Simulation summary

Calculations on the gas-phase dissociation Ni(CO)3(N2) → Ni(CO)3 + N2 with B2GP-PLYP-D3(BJ)//ωB97X-D3(BJ) (remark: not checked against measurements) yield a bond dissociation energy at 0 K of 0.71 eV.